Computed values

With LAK with a full core hole on r²SCAN geometries, we obtain for an O atom (neighbours Ga at 1.84 Å (which has 4 O), Ga at 1.87 Å (4 O), Ga at 2.08 Å (5 O); 3.33 Å from the defect) at an O vacancy (charge +2; the missing O was bonded to 3 Ga; nearest metals Ga at 2.2 Å, Ga at 2.3 Å, Ga at 2.7 Å, Ga at 3.3 Å and Ga at 3.8 Å) in amorphous form of Ga2O3 (1 eV broadening, energy scale calibrated to ZnO's measured peak) (remark: not checked against measurements; a learned potential made the glass) an absolute height of the 1st of 2 peaks in the oxygen K-edge absorption spectrum of 1.27 Mb and an oxygen K-edge photoabsorption cross section at peak 2 of 2 of 0.68 Mb.

With r²SCAN with a full core hole, we obtain for an O atom (neighbours Ga at 1.82 Å (which has 4 O), Zn at 1.89 Å (4 O), Zn at 1.94 Å (4 O)) in a-InGaZnO (In:Ga:Zn = 1:1:4) (defect-free, quenched sample 4, 1 eV broadening, energy scale calibrated to ZnO's measured peak) (remark: not checked against measurements; a learned potential made the glass) an absolute height of the 1st of 2 peaks in the oxygen K-edge absorption spectrum of 1.10 Mb and an oxygen K-edge photoabsorption cross section at peak 2 of 2 of 0.74 Mb.

With LAK with a full core hole on r²SCAN geometries, we obtain for an O atom (neighbours Zn at 1.93 Å (which has 4 O), In at 2.08 Å (5 O), Zn at 2.12 Å (4 O), In at 2.24 Å (6 O); 2.93 Å from the defect) at an O vacancy (charge +2; the missing O was bonded to 1 In and 3 Zn; nearest metals Zn at 2.3 Å, Zn at 2.3 Å, Zn at 2.5 Å, In at 2.5 Å and Zn at 3.0 Å) in amorphous In-Zn oxide (In:Zn = 1:1) (1 eV broadening, energy scale calibrated to ZnO's measured peak) (remark: not checked against measurements; a learned potential made the glass) an absolute height of the 1st of 3 peaks in the oxygen K-edge absorption spectrum of 0.86 Mb, an oxygen K-edge photoabsorption cross section at peak 2 of 3 of 0.64 Mb and an O K-edge NEXAFS cross section at the 3rd of 3 maxima of 0.52 Mb.

Calculations on an O atom (neighbours Zn at 1.91 Å (which has 4 O), Zn at 2.05 Å (5 O), In at 2.13 Å (6 O)) in a-InGaZnO (In:Ga:Zn = 4:2:3) (defect-free, quenched sample 4, 1 eV broadening, energy scale calibrated to ZnO's measured peak) with r²SCAN with half a core hole (remark: not checked against measurements; a learned potential made the glass) yield a cross-section at the top of the only O K-edge NEXAFS peak of 1.00 Mb.

With LAK with a full core hole on r²SCAN geometries, we obtain for an O atom (of a hydroxyl; neighbours In at 2.20 Å (which has 6 O), In at 2.27 Å (6 O), In at 2.37 Å (5 O); H at 0.977 Å; 0.98 Å from the defect) at interstitial H (charge +1; as a hydroxyl; nearest metals In at 2.5 Å, In at 2.7 Å, In at 2.7 Å, In at 2.9 Å and In at 3.2 Å) in In-Ga-O in the amorphous phase (In:Ga at. ratio 3:1) (1 eV broadening, energy scale calibrated to ZnO's measured peak) (remark: not checked against measurements; a learned potential made the glass) an absolute height of the 1st of 3 peaks in the oxygen K-edge absorption spectrum of 1.63 Mb, an oxygen K-edge photoabsorption cross section at peak 2 of 3 of 0.75 Mb and an O K-edge NEXAFS cross section at the 3rd of 3 maxima of 0.40 Mb.

Calculations on the mean spectrum of 8 random O atoms in amorphous form of In2O3 (defect-free, quenched sample 1, 1 eV broadening, energy scale calibrated to ZnO's measured peak) with r²SCAN with a full core hole (remark: not checked against measurements; a learned potential made the glass) yield an absolute height of the 1st of 2 peaks in the oxygen K-edge absorption spectrum of 1.06 Mb and an oxygen K-edge photoabsorption cross section at peak 2 of 2 of 0.74 Mb.

With r²SCAN with a full core hole, we obtain for an O atom (neighbours Ga at 1.81 Å (which has 4 O), Ga at 1.82 Å (4 O), Zn at 1.96 Å (4 O)) in amorphous form of InGaZnO4 (defect-free, quenched sample 3, 1 eV broadening, energy scale calibrated to ZnO's measured peak) (remark: not checked against measurements; a learned potential made the glass) a cross-section at the top of the only O K-edge NEXAFS peak of 1.16 Mb.

With r²SCAN with a full core hole, we obtain for an O atom (of a hydroxyl; neighbours Zn at 2.02 Å (which has 4 O), Ga at 2.14 Å (6 O), In at 2.28 Å (5 O); H at 0.972 Å; 0.97 Å from the defect) at interstitial H (charge +1; as a hydroxyl; nearest metals Zn at 2.4 Å, Zn at 2.5 Å, Ga at 2.6 Å, Zn at 2.7 Å and In at 2.7 Å) in a-InGaZnO (In:Ga:Zn = 1:3:2) (1 eV broadening, energy scale calibrated to ZnO's measured peak) (remark: not checked against measurements; a learned potential made the glass) an absolute height of the 1st of 3 peaks in the oxygen K-edge absorption spectrum of 1.27 Mb, an oxygen K-edge photoabsorption cross section at peak 2 of 3 of 0.95 Mb and an O K-edge NEXAFS cross section at the 3rd of 3 maxima of 0.57 Mb.

With r²SCAN with a full core hole, we obtain for the mean spectrum of 8 random O atoms in a-InGaZnO (In:Ga:Zn = 10:1:1) (defect-free, quenched sample 2, 1 eV broadening, energy scale calibrated to ZnO's measured peak) (remark: not checked against measurements; a learned potential made the glass) an absolute height of the 1st of 2 peaks in the oxygen K-edge absorption spectrum of 0.95 Mb and an oxygen K-edge photoabsorption cross section at peak 2 of 2 of 0.74 Mb.

With r²SCAN with a full core hole, we obtain for an O atom (neighbours In at 2.06 Å (which has 6 O), In at 2.07 Å (5 O), In at 2.08 Å (5 O)) in a-InGaZnO (In:Ga:Zn = 5:1:3) (defect-free, quenched sample 3, 1 eV broadening, energy scale calibrated to ZnO's measured peak) (remark: not checked against measurements; a learned potential made the glass) an absolute height of the 1st of 3 peaks in the oxygen K-edge absorption spectrum of 0.75 Mb, an oxygen K-edge photoabsorption cross section at peak 2 of 3 of 0.89 Mb and an O K-edge NEXAFS cross section at the 3rd of 3 maxima of 0.65 Mb.

Calculations on an O atom (neighbours Zn at 1.97 Å (which has 4 O), Zn at 2.08 Å (4 O), In at 2.11 Å (5 O)) in a-InGaZnO (In:Ga:Zn = 1:3:6) (defect-free, quenched sample 3, 1 eV broadening, energy scale calibrated to ZnO's measured peak) with LAK with a full core hole on r²SCAN geometries (remark: not checked against measurements; a learned potential made the glass) yield an absolute height of the 1st of 4 peaks in the oxygen K-edge absorption spectrum of 1.06 Mb, an oxygen K-edge photoabsorption cross section at peak 2 of 4 of 0.58 Mb, an O K-edge NEXAFS cross section at the 3rd of 4 maxima of 0.52 Mb and a cross section at the 4th of 4 maxima in the O K-edge XANES of 0.53 Mb.

Calculations on an O atom (neighbours Zn at 1.98 Å (which has 5 O), In at 2.02 Å (5 O), In at 2.15 Å (6 O); 3.02 Å from the defect) at an O vacancy (charge 0; the missing O was bonded to 2 In and 1 Ga; nearest metals Ga at 1.6 Å, In at 1.9 Å, In at 2.6 Å, Zn at 2.7 Å and Zn at 2.9 Å) in a-InGaZnO (In:Ga:Zn = 2:1:1) (1 eV broadening, energy scale calibrated to ZnO's measured peak) with LAK with a full core hole on r²SCAN geometries (remark: not checked against measurements; a learned potential made the glass) yield an absolute height of the 1st of 4 peaks in the oxygen K-edge absorption spectrum of 0.69 Mb, an oxygen K-edge photoabsorption cross section at peak 2 of 4 of 0.69 Mb, an O K-edge NEXAFS cross section at the 3rd of 4 maxima of 0.57 Mb and a cross section at the 4th of 4 maxima in the O K-edge XANES of 0.63 Mb.

Calculations on an O atom (neighbours Ga at 1.84 Å (which has 4 O), Ga at 1.92 Å (4 O), Zn at 2.03 Å (4 O); 2.14 Å from the defect) at an O vacancy (charge 0; the missing O was bonded to 1 In, 2 Ga and 1 Zn; nearest metals Ga at 1.6 Å, In at 1.7 Å, Ga at 2.1 Å, Zn at 2.5 Å and Zn at 3.6 Å) in a-InGaZnO (In:Ga:Zn = 1:2:1) (1 eV broadening, energy scale calibrated to ZnO's measured peak) with LAK with a full core hole on r²SCAN geometries (remark: not checked against measurements; a learned potential made the glass) yield an absolute height of the 1st of 5 peaks in the oxygen K-edge absorption spectrum of 0.81 Mb, an oxygen K-edge photoabsorption cross section at peak 2 of 5 of 0.79 Mb, an O K-edge NEXAFS cross section at the 3rd of 5 maxima of 0.63 Mb, a cross section at the 4th of 5 maxima in the O K-edge XANES of 0.53 Mb and a cross section at the 5th of 5 maxima in the O K-edge XANES of 0.41 Mb.

With r²SCAN with a full core hole, we obtain for the mean spectrum of 32 random O atoms in amorphous In-Ga-Zn oxide (In:Ga:Zn = 2:2:1) (defect-free, 1 eV broadening, energy scale calibrated to ZnO's measured peak) (remark: not checked against measurements; a learned potential made the glass) a cross-section at the top of the only O K-edge NEXAFS peak of 0.92 Mb.

With LAK with a full core hole on r²SCAN geometries, we obtain for an O atom (neighbours Ga at 1.85 Å (which has 4 O), In at 2.15 Å (6 O), In at 2.18 Å (6 O); 3.21 Å from the defect) at an O vacancy (charge 0; the missing O was bonded to 2 In and 1 Ga; nearest metals Ga at 1.6 Å, In at 1.9 Å, In at 2.6 Å, In at 3.5 Å and In at 3.7 Å) in a-InGaZnO (In:Ga:Zn = 3:1:1) (1 eV broadening, energy scale calibrated to ZnO's measured peak) (remark: not checked against measurements; a learned potential made the glass; it may ionize in a larger cell) an absolute height of the 1st of 3 peaks in the oxygen K-edge absorption spectrum of 1.28 Mb, an oxygen K-edge photoabsorption cross section at peak 2 of 3 of 0.64 Mb and an O K-edge NEXAFS cross section at the 3rd of 3 maxima of 0.61 Mb.

Calculations on an O atom (of a hydroxyl; neighbours Ga at 1.94 Å (which has 5 O), In at 2.18 Å (6 O), In at 2.54 Å (6 O); H at 1.022 Å; 1.02 Å from the defect) at interstitial H (charge +1; as a hydroxyl; nearest metals Ga at 2.4 Å, Ga at 2.5 Å, In at 2.5 Å, In at 2.6 Å and Ga at 3.1 Å) in amorphous In-Ga oxide (In:Ga = 1:1) (1 eV broadening, energy scale calibrated to ZnO's measured peak) with r²SCAN with a full core hole (remark: not checked against measurements; a learned potential made the glass) yield an absolute height of the 1st of 2 peaks in the oxygen K-edge absorption spectrum of 0.96 Mb and an oxygen K-edge photoabsorption cross section at peak 2 of 2 of 1.27 Mb.

With r²SCAN with a full core hole, we obtain for an O atom (neighbours Zn at 1.96 Å (which has 4 O), Zn at 1.99 Å (5 O), Zn at 2.07 Å (4 O), In at 2.18 Å (5 O)) in a-InGaZnO (In:Ga:Zn = 5:1:6) (defect-free, quenched sample 4, 1 eV broadening, energy scale calibrated to ZnO's measured peak) (remark: not checked against measurements; a learned potential made the glass) an absolute height of the 1st of 4 peaks in the oxygen K-edge absorption spectrum of 0.92 Mb, an oxygen K-edge photoabsorption cross section at peak 2 of 4 of 1.03 Mb, an O K-edge NEXAFS cross section at the 3rd of 4 maxima of 0.51 Mb and a cross section at the 4th of 4 maxima in the O K-edge XANES of 0.53 Mb.